First-principles data

| compound | space group | system | theory | remark | result |
|---|---|---|---|---|---|
| alpha-Al2O3 | - | Mg_Al-H_i complex, net spin 2 μB at charge +2 and 1 μB at charge +1 | HISS | it has rearranged away from the named sites; one charge is never the lowest (negative U); such barriers missed their lab check, and real ones can be far lower | classical capture barrier from the configuration-coordinate curves (hole capture at charge +1) 0.06 eV; Marcus capture barrier (hole capture at charge +1) 0.06 eV |
| GaAs | - | Pd_Ga defect, net spin 2 μB at charge -1 and 1 μB at charge -2 | r2SCAN | the spin is unsure; from an extrapolated curve; such barriers missed their lab check, and real ones can be far lower | classical capture barrier from the configuration-coordinate curves (hole capture at charge -2) 1.12 eV |
| rutile GeO2 | No. 136 | Mo_Ge defect, net spin 0 μB at charge +2 and 1 μB at charge +1 | HSE06 | such barriers missed their lab check, and real ones can be far lower | classical capture barrier from the configuration-coordinate curves (electron capture at charge +2) 0.86 eV; Marcus capture barrier (electron capture at charge +2) 1.16 eV; classical capture barrier from the configuration-coordinate curves (hole capture at charge +1) 0.01 eV; Marcus capture barrier (hole capture at charge +1) 0.02 eV |
| alpha-quartz SiO2 | No. 154 | S_O-Li_i complex, net spin 0 μB at charge +1 and 1 μB at charge 0 | DD-r2SCAN | one charge is never the lowest (negative U); the pair isn't bound at some charges; one vibration describes it poorly; from an extrapolated curve; such barriers missed their lab check, and real ones can be far lower | classical capture barrier from the configuration-coordinate curves (electron capture at charge +1) 0.44 eV; Marcus capture barrier (electron capture at charge +1) 0.31 eV; Marcus capture barrier (hole capture at charge 0) 0.99 eV |
| cubic BAs | - | Ni_B defect, net spin 2 μB at charge -1 and 1 μB at charge -2 | HSE06 | the carrier changes its orbital on the way; from an extrapolated curve; such barriers missed their lab check, and real ones can be far lower | classical capture barrier from the configuration-coordinate curves (electron capture at charge -1) 0.01 eV |
| 4H-SiC | - | P_Si-V_Si complex, on the hexagonal site of Si and the quasi-cubic site of Si, net spin 3 μB at charge 0 and 2 μB at charge -1, in a metastable form at charge 0 | HSE06 | from an extrapolated curve; such barriers missed their lab check, and real ones can be far lower | classical capture barrier from the configuration-coordinate curves (electron capture at charge 0) 1.59 eV |
| HfZrO4 | No. 7 | Ti_Hf defect, net spin 1 μB at charge +1 and 0 μB at charge 0 | DD-r2SCAN | the same atoms are lower as another defect; the host also self-traps holes; from an extrapolated curve; such barriers missed their lab check, and real ones can be far lower | classical capture barrier from the configuration-coordinate curves (hole capture at charge 0) 0.02 eV; Marcus capture barrier (hole capture at charge 0) 0.03 eV |
| A-La2O3 | - | C_O defect, net spin 2 μB at charge +2 and 1 μB at charge +1 | DD-r2SCAN | one charge is never the lowest (negative U); such barriers missed their lab check, and real ones can be far lower | classical capture barrier from the configuration-coordinate curves (electron capture at charge +2) 0.58 eV; Marcus capture barrier (electron capture at charge +2) 0.50 eV |
| GaN | - | Fe_Ga-V_Ga complex, net spin 6 μB at charge -2 and 5 μB at charge -3, in a metastable form at charge -3 | r2SCAN | the spin is unsure; a lower electronic state was found; such barriers missed their lab check, and real ones can be far lower | classical capture barrier from the configuration-coordinate curves (electron capture at charge -2) 0.01 eV; Marcus capture barrier (electron capture at charge -2) 0.03 eV; Marcus capture barrier (hole capture at charge -3) 1.01 eV |
| Si | - | N_Si-C_i complex, net spin 0 μB at charge +1 and 1 μB at charge 0 | DD-r2SCAN | the carrier changes its orbital on the way; such barriers missed their lab check, and real ones can be far lower | classical capture barrier from the configuration-coordinate curves (hole capture at charge 0) 0.03 eV; Marcus capture barrier (hole capture at charge 0) 0.03 eV |
| tetragonal SrTiO3 | I4/mcm | vacancy of Ti, net spin 1 μB at charge -1 and 0 μB at charge -2, in a metastable form at charge -2 | HSE06 | one charge is never the lowest (negative U); depends on the cell's size; may include a distortion of the host itself; such barriers missed their lab check, and real ones can be far lower | classical capture barrier from the configuration-coordinate curves (electron capture at charge -1) 0.00 eV; Marcus capture barrier (electron capture at charge -1) 0.00 eV; Marcus capture barrier (hole capture at charge -2) 0.02 eV |
| bixbyite In2O3 | No. 206 | Ga_In-V_In complex, on the In site with 6 O neighbours at a mean 2.19 Å and the In site with 6 O neighbours at a mean 2.19 Å, net spin 1 μB at charge 0 and 0 μB at charge -1 | r2SCAN | a lower electronic state was found; the host also self-traps holes; from an extrapolated curve; such barriers missed their lab check, and real ones can be far lower | classical capture barrier from the configuration-coordinate curves (hole capture at charge -1) 0.09 eV |
| ZnO | - | Cu_Zn-V_Zn complex, net spin 2 μB at charge -1 and 1 μB at charge -2, in a metastable form at charge -1 | HISS | such barriers missed their lab check, and real ones can be far lower | classical capture barrier from the configuration-coordinate curves (electron capture at charge -1) 0.17 eV; Marcus capture barrier (electron capture at charge -1) 0.29 eV; Marcus capture barrier (hole capture at charge -2) 0.08 eV |
| wurtzite AlN | P63mc | Ga on Al's site next to a vacancy of Al, net spin 1 μB at charge -2 and 0 μB at charge -3, in a metastable form at charge -2 | HISS | such barriers missed their lab check, and real ones can be far lower | classical capture barrier from the configuration-coordinate curves (electron capture at charge -2) 1.61 eV; Marcus capture barrier (electron capture at charge -2) 1.62 eV; Marcus capture barrier (hole capture at charge -3) 1.75 eV |
| monoclinic HfO2 | - | Ca_Hf-V_O complex, on the O site with 3 Hf neighbours at a mean 2.08 Å, net spin 0 μB at charge +2 and 1 μB at charge +1, in a metastable form at charge +1 | r2SCAN | one charge is never the lowest (negative U); the carrier changes its orbital on the way; one vibration describes it poorly; from an extrapolated curve; such barriers missed their lab check, and real ones can be far lower | classical capture barrier from the configuration-coordinate curves (electron capture at charge +2) 0.01 eV; Marcus capture barrier (electron capture at charge +2) 0.03 eV |
| rutile TiO2 | - | Re_Ti defect, net spin 0 μB at charge +3 and 1 μB at charge +2 | r2SCAN | depends on the cell's size; from an extrapolated curve; such barriers missed their lab check, and real ones can be far lower | classical capture barrier from the configuration-coordinate curves (electron capture at charge +3) 0.00 eV; Marcus capture barrier (electron capture at charge +3) 0.00 eV |
| Ge | - | Ga_Ge-In_Ge complex, net spin 1 μB at charge -1 and 0 μB at charge -2 | HISS | the pair isn't bound at some charges; such barriers missed their lab check, and real ones can be far lower | classical capture barrier from the configuration-coordinate curves (electron capture at charge -1) 0.11 eV; Marcus capture barrier (electron capture at charge -1) 0.14 eV; Marcus capture barrier (hole capture at charge -2) 0.18 eV |
| InP | - | Os_In defect, net spin 0 μB at charge +1 and 1 μB at charge 0 | HSE06 | from an extrapolated curve; such barriers missed their lab check, and real ones can be far lower | classical capture barrier from the configuration-coordinate curves (electron capture at charge +1) 0.04 eV |
| monoclinic ZrO2 | No. 14 | Ag_Zr defect, net spin 0 μB at charge +1 and 1 μB at charge 0 | HSE06 | the same atoms are lower as another defect; the spin is unsure; one charge is never the lowest (negative U); the carrier changes its orbital on the way; one vibration describes it poorly; the host also self-traps holes; from an extrapolated curve; such barriers missed their lab check, and real ones can be far lower | classical capture barrier from the configuration-coordinate curves (hole capture at charge 0) 0.33 eV |
| beta-Si3N4 | - | Mg_Si-H_i complex, net spin 1 μB at charge -2 and 0 μB at charge -3 | HISS | one charge is never the lowest (negative U); it has rearranged away from the named sites; the pair isn't bound at some charges; one vibration describes it poorly; such barriers missed their lab check, and real ones can be far lower | classical capture barrier from the configuration-coordinate curves (electron capture at charge -2) 0.19 eV; Marcus capture barrier (electron capture at charge -2) 0.01 eV; Marcus capture barrier (hole capture at charge -3) 0.51 eV |
| InGaZnO4 | No. 10 | Hf_In-V_Ga complex, with its cations ordered, on the In site with 6 O neighbours at a mean 2.19 Å, net spin 1 μB at charge -1 and 0 μB at charge -2 | HISS | such barriers missed their lab check, and real ones can be far lower | classical capture barrier from the configuration-coordinate curves (electron capture at charge -1) 0.05 eV; Marcus capture barrier (electron capture at charge -1) 0.07 eV; Marcus capture barrier (hole capture at charge -2) 0.07 eV |
| β-Ga2O3 | No. 12 | Mo_Ga defect, on the Ga site with 4 O neighbours at a mean 1.84 Å, net spin 0 μB at charge +3 and 1 μB at charge +2, in a metastable form at charge +2 | HISS | the host also self-traps holes; such barriers missed their lab check, and real ones can be far lower | classical capture barrier from the configuration-coordinate curves (hole capture at charge +2) 0.12 eV; Marcus capture barrier (hole capture at charge +2) 0.10 eV |